{"formula": "Ge2SSe", "case": "atomically thin sheet", "xc": "revPBE", "remark": "doubtful: it relaxed to a cell whose proportions differ from the given one's by over 8%", "electron affinity (EA) [eV]": 3.3}
{"formula": "Sc5FeSb3", "sg": "P63/mcm", "xc": "PBE", "spin polarisation in the vicinity of the Fermi level [%]": -8.69, "largest single-site spin moment (m_max) [Bohr magnetons]": 1.735}
{"formula": "copper telluride (Cu3Te2)", "sg": "P4mm", "xc": "r²SCAN+D4", "density of states N(E) averaged over approximately E_F ± 0.2 eV [states/eV per atom]": 0.374}
{"formula": "scandium aluminum nitride (Sc2AlN3)", "sg": "Immm", "xc": "r²SCAN", "hole effective mass (harmonic mean over directions) [m0]": 0.404, "G_Hill [GPa]": 163.1, "VRH Young's modulus [GPa]": 394.1, "Hill-averaged Poisson ratio": 0.208, "longitudinal sound speed in the polycrystalline material [km/s]": 10.24}
{"formula": "tantalum vanadium oxide (TaVO5)", "sg": "P2/m", "case": "(001) in-plane biaxial strain of +3%, no out-of-plane cell relaxation", "xc": "PBEsol", "elastic strain energy [meV per atom]": 4.602, "⟨σ_∥⟩ (tension positive) [GPa]": 1.757}
{"formula": "t-HfO2", "case": "(001) in-plane biaxial strain of +2%, no out-of-plane cell relaxation", "xc": "PBEsol", "calculated VBM–CBM gap [eV]": 4.4, "lab value": "unstrained HfO2 (phase not stated): band gap = 5.8 eV (approximate)"}
{"formula": "yttrium lutetium aluminum oxide (YLuAl2O6)", "sg": "P-3m1", "xc": "HSE06@PBE", "calculated lowest direct bandgap [eV]": 5.802}
{"formula": "PbZnSSe", "sg": "R3m", "xc": "vdW-DF-cx", "remark": "doubtful", "hole effective mass (harmonic mean over directions) [m0]": 0.663}
{"formula": "intermetallic Pt6GaBi", "sg": "P4/mmm", "xc": "r²SCAN", "density of states N(E) averaged over approximately E_F ± 0.2 eV [states/eV per atom]": 0.455}
{"formula": "intermetallic V2MnRu", "sg": "P4/mmm", "case": "with the lattice vectors of V2MnCo", "xc": "PBEsol", "density of states N(E) averaged over approximately E_F ± 0.2 eV [states/eV per atom]": 0.716, "mean Fermi speed [10⁵ m/s]": 3.348}
{"formula": "AlGe2TaO6", "sg": "P4/mmm", "case": "on the lattice of ScGe2TaO6", "xc": "PBEsol", "average nearest-neighbor distance [Å]": 2.085, "average nearest-neighbor distance at the 6-coordinate Al site [Å]": 1.976}
{"formula": "BaSrRu2O6", "sg": "Amm2", "case": "+1.5% uniaxial strain along [100], other dimensions held", "xc": "PBE", "remark": "doubtful", "net magnetization [μ_B/atom]": 0.1}
{"formula": "intermetallic FePt2Mn", "sg": "P4/mmm", "xc": "PBEsol", "remark": "not the ground state", "atomic volume [Å3/atom]": 14}
{"formula": "niobium zirconium titanium silicide (NbZrTi2Si8)", "sg": "Amm2", "xc": "r²SCAN+SOC", "remark": "doubtful: it includes the strain energy of another functional's geometry", "formation enthalpy [eV per atom]": -0.5}
{"formula": "Zn5SSe2Te2", "sg": "Imm2", "xc": "r²SCAN", "conduction-band effective mass [m0]": 0.13}
{"formula": "GeSiO4", "sg": "I41md", "xc": "PBEsol", "frequency of the lowest Γ-point optical mode (negative values denote imaginary frequencies) [cm-1]": 185.0, "direction-averaged optical dielectric constant": 3.873, "directionally averaged long-wavelength refractive index": 1.968, "double refraction (n_e − n_o)": 0.069}